N12 run on AsB3In2N4 in No. 44, +3% isotropic strain within the (001) plane (remark: doubtful: the k-mesh, or the interpolation on it, may be too coarse) finished: density of electronic states g(E) within roughly 0.2 eV on either side of the Fermi level = 0.235 states/eV per atom
MS2 run on Au2InZr3 in No. 123, uniaxial strain ε = +2% along [001] finished: density of electronic states g(E) within roughly 0.2 eV on either side of the Fermi level = 0.863 states/eV per atom, uniaxial stress (+ tensile, − compressive) = 1.771 GPa
DFT-HSE06 run on MgMnNb6 in No. 200, uniaxial strain ε = -1.6% along [111] finished: density of electronic states g(E) within roughly 0.2 eV on either side of the Fermi level = 0.455 states/eV per atom, strain energy = -1.489 meV/atom, uniaxial stress (+ tensile, − compressive) = 2.405 GPa
AM05 run on Co2SbZr in No. 194 finished: density of electronic states g(E) within roughly 0.2 eV on either side of the Fermi level = 0.891 states/eV per atom
DFT-HSE06 run on La3MgRu in No. 221, in the unit cell of MgLa3Fe finished: density of electronic states g(E) within roughly 0.2 eV on either side of the Fermi level = 0.648 states/eV per atom
DFT (LDA) run on VNi5As in P4/mmm finished: density of electronic states g(E) within roughly 0.2 eV on either side of the Fermi level = 1.083 states/eV per atom, spin polarisation near the Fermi level = 10.80 %, arithmetic mean of the Voigt and Reuss shear moduli = 65.49 GPa, aggregate Young's modulus Y (VRH) = 178.4 GPa, C11 = 265.9 GPa, C12 = 195.5 GPa
LAK run on Nb3Ir3Ge2Si in P-62m (remark: doubtful: the average over energy may be far from the value at the Fermi level itself, and can even change the other way) finished: density of electronic states g(E) within roughly 0.2 eV on either side of the Fermi level = 0.812 states/eV per atom
DFT-HSE06 run on PdRuSi4 in No. 166 finished: density of electronic states g(E) within roughly 0.2 eV on either side of the Fermi level = 0.298 states/eV per atom
WC run on Ba2CoO6Os in No. 225 (remark: not the ground state) finished: density of electronic states g(E) within roughly 0.2 eV on either side of the Fermi level = 0.835 states/eV per atom, spin polarisation near the Fermi level = 21.04 %, largest atomic spin magnetic moment = 2.555 μB
DFT-HSE06 run on Cu2Pd4SiY in No. 166, +0.75% isotropic strain within the (0001) plane finished: density of electronic states g(E) within roughly 0.2 eV on either side of the Fermi level = 0.371 states/eV per atom, strain energy = 1.184 meV/atom, mean biaxial stress (tension positive) = 1.609 GPa
MS-PBEl run on Ge5NbSiTi2 in No. 5, P = 4 GPa finished: density of electronic states g(E) within roughly 0.2 eV on either side of the Fermi level = 0.314 states/eV per atom
DFT-r2SCAN run on Co7Pt in No. 225, +2% isotropic strain within the (001) plane finished: density of electronic states g(E) within roughly 0.2 eV on either side of the Fermi level = 0.810 states/eV per atom, spin polarisation near the Fermi level = -67.47 %, largest atomic spin magnetic moment = 2.000 μB, mean biaxial stress (tension positive) = 3.734 GPa
DFT-PBEsol run on AgAu3In3Pd2 in No. 189 (remark: doubtful) finished: density of electronic states g(E) within roughly 0.2 eV on either side of the Fermi level = 0.332 states/eV per atom
r²SCAN+D3(BJ) run on Se2Ta in No. 166 finished: density of electronic states g(E) within roughly 0.2 eV on either side of the Fermi level = 0.524 states/eV per atom, arithmetic mean of the Voigt and Reuss shear moduli = 27.27 GPa, aggregate Young's modulus Y (VRH) = 67.50 GPa, C11 = 143.2 GPa, C12 = 27.31 GPa, C13 = 11.51 GPa
DFT-PBEsol run on InGa3As3Sb in R3m finished: density of electronic states g(E) within roughly 0.2 eV on either side of the Fermi level = 0.093 states/eV per atom
DFT-HSE06 run on Sc4Zn5Zr in No. 123 finished: density of electronic states g(E) within roughly 0.2 eV on either side of the Fermi level = 0.537 states/eV per atom, arithmetic mean of the Voigt and Reuss shear moduli = 52.45 GPa, aggregate Young's modulus Y (VRH) = 130.2 GPa, C11 = 120.2 GPa, C12 = 69.33 GPa, C13 = 62.94 GPa
AM05 run on CoPd2 in C2/m, spins ferromagnetic finished: density of electronic states g(E) within roughly 0.2 eV on either side of the Fermi level = 1.027 states/eV per atom, spin polarisation near the Fermi level = -72.48 %, largest atomic spin magnetic moment = 2.006 μB
TPSS run on Pb3Sn in No. 59, in the unit cell of GePb3 finished: density of electronic states g(E) within roughly 0.2 eV on either side of the Fermi level = 0.196 states/eV per atom
DFT-PBEsol run on CaCuFeGe2 in No. 119, -1.2% isotropic strain within the (001) plane (remark: not the ground state) finished: density of electronic states g(E) within roughly 0.2 eV on either side of the Fermi level = 0.713 states/eV per atom, spin polarisation near the Fermi level = -29.75 %, largest atomic spin magnetic moment = 1.919 μB, strain energy = 1.658 meV/atom, mean biaxial stress (tension positive) = -1.254 GPa
TM run on α-WB in I41/amd, +4.5% uniaxial strain along [100] finished: density of electronic states g(E) within roughly 0.2 eV on either side of the Fermi level = 0.312 states/eV per atom, strain energy = 25.10 meV/atom, uniaxial stress (+ tensile, − compressive) = 16.82 GPa
r²SCAN+rVV10 run on AlRh4Sc2Zn in No. 166, in the unit cell of Sc2Rh4ZnSn finished: density of electronic states g(E) within roughly 0.2 eV on either side of the Fermi level = 0.319 states/eV per atom
HSE03+SOC run on Ge2Ni3Si2Zr in No. 6 finished: density of electronic states g(E) within roughly 0.2 eV on either side of the Fermi level = 0.289 states/eV per atom
HSE12s run on AuBiPd2Sn in No. 156 finished: density of electronic states g(E) within roughly 0.2 eV on either side of the Fermi level = 0.302 states/eV per atom
DFT-HSE06 run on BaCu4As2 in R-3m, +0.8% biaxial strain in the (0001) plane finished: density of electronic states g(E) within roughly 0.2 eV on either side of the Fermi level = 0.119 states/eV per atom
DFT (LDA) run on Si2Sn in No. 191 finished: density of electronic states g(E) within roughly 0.2 eV on either side of the Fermi level = 0.530 states/eV per atom, mean Fermi velocity ⟨vF⟩ = 11.79 10⁵ m/s
DFT-HSE06 run on HfMo2Si4Zr3 in No. 38, +2% isotropic strain within the (001) plane finished: density of electronic states g(E) within roughly 0.2 eV on either side of the Fermi level = 0.279 states/eV per atom, strain energy = 14.27 meV/atom, mean biaxial stress (tension positive) = 6.502 GPa
DFT-r2SCAN run on Ge2IrY in No. 63 finished: density of electronic states g(E) within roughly 0.2 eV on either side of the Fermi level = 0.402 states/eV per atom
DFT-r2SCAN run on HgTa8 in No. 139, uniaxial strain ε = +2.4% along [110] finished: density of electronic states g(E) within roughly 0.2 eV on either side of the Fermi level = 0.786 states/eV per atom, strain energy = 6.598 meV/atom, uniaxial stress (+ tensile, − compressive) = 4.703 GPa
DFT-r2SCAN run on BaBiCa in No. 129 finished: density of electronic states g(E) within roughly 0.2 eV on either side of the Fermi level = 1.648 states/eV per atom, arithmetic mean of the Voigt and Reuss shear moduli = 12.21 GPa, aggregate Young's modulus Y (VRH) = 31.52 GPa, C11 = 46.01 GPa, C12 = 16.49 GPa, C13 = 14.45 GPa
HSEsol run on SiTi3 in No. 225 finished: density of electronic states g(E) within roughly 0.2 eV on either side of the Fermi level = 0.318 states/eV per atom, spin polarisation near the Fermi level = -30.67 %, arithmetic mean of the Voigt and Reuss shear moduli = 63.66 GPa, aggregate Young's modulus Y (VRH) = 167.2 GPa, C11 = 200.4 GPa, C12 = 123.1 GPa
DFT-HSE06 run on RhSi5U in No. 123 finished: density of electronic states g(E) within roughly 0.2 eV on either side of the Fermi level = 0.409 states/eV per atom
DFT-PBEsol run on Co4Fe3Si2 in No. 164 finished: density of electronic states g(E) within roughly 0.2 eV on either side of the Fermi level = 0.619 states/eV per atom, spin polarisation near the Fermi level = -28.12 %, largest atomic spin magnetic moment = 2.727 μB